DFT results

| formula | case | theory | remark | net Co growth per cycle (400 °C) [atoms/nm²] | net Si growth per cycle (400 °C) [atoms/nm²] |
|---|---|---|---|---|---|
| thermal ALD of CoSi2 on Si-terminated CoSi2(111) using Co2(CO)8 and then SiH2I2 | doses: 10 Pa for 2 s then 100 Pa for 10 s, with 5 s purges | a mean-field microkinetic model on rev-vdW-DF2 (worse than guessing on published processes) | this model missed its lab check; growth from the precursor alone may be false; the model has no sink for the precursor's carbon, so any that stays limits growth; unlimited, CVD-like growth from an endless supply of gas, off the film's composition, with solid C favoured | 9.8 | 0.88 |